Computed values

## CH<sub>3</sub>/Si(111) (1 ML, atop), Ru atom (in HO2Ru; bonded to H and 2 O, and to C of the surface) of reacted RuO4 (split into HORu (with H from the slab, on C) and 3 × O (on Si)), surface coverage 0.87 nm⁻²
r²SCAN ΔSCF on r²SCAN+rVV10 geometries results
remark: not checked against measurements; other products may be lower; less sure for a transition metal in a compound
Ru 3d5/2 XPS shift due to initial-state effects, relative to Ru with 4 bonded O neighbors in RuO<sub>4</sub> vapor: -7.94 eV